compound & system & method & remark & result \\
\hline
c-In2O3 & oxygen self-interstitial next to hafnium replacing indium, ground-state configuration in each charge state & r²SCAN & the pair may not be bound; the supercell may bias an open shell's anisotropy; not checked against measurements & lowest principal value of the elastic dipole (positive if it expands the crystal) (charge +2, Fermi level at the valence band top) 6.9 eV; middle principal value of the elastic dipole (positive if it expands the crystal) (charge +2, Fermi level at the valence band top) 8.3 eV; highest principal value of the elastic dipole (positive if it expands the crystal) (charge +2, Fermi level at the valence band top) 12.9 eV \\
cassiterite (SnO2) & indium replacing tin next to indium replacing tin, ground-state configuration in each charge state & DD-r²SCAN & the supercell may bias an open shell's anisotropy; not checked against measurements & lowest principal value of the elastic dipole (positive if it expands the crystal) (charge 0) 3.1 eV; middle principal value of the elastic dipole (positive if it expands the crystal) (charge 0) 17.6 eV; highest principal value of the elastic dipole (positive if it expands the crystal) (charge 0) 25.3 eV \\